Computed values

Within B3LYP-D4/C-PCM with no outer waters, the monocation [La(C3H2O4)(H2O)8]⁺ in water solution (capped square antiprismatic, singlet, ligand bound by 1 carboxyl O; ligand, in any protonation state: malonate) is found to have a d(La–O_carboxyl) of 2.571 Å, a d_min(La–OH2) of 2.639 Å and a La–H2O bond length (max) of 2.682 Å.